| formula | symmetry | theory | average volume per atom [Å³/atom] |
|---|---|---|---|
| cubic AgCdCr4Se8 | F-43m, #216 | DFT-r2SCAN | 22 |
| hexagonal BaAl5 | P6/mmm, #191 | DFT-r2SCAN | 22 |
| tetragonal Fe5CoRh2 | I4/mmm, #139 | DFT-r2SCAN | 12 |
| monoclinic Ba2AuP3 | P2_1/c, #14 | r²SCAN+rVV10 | 26 |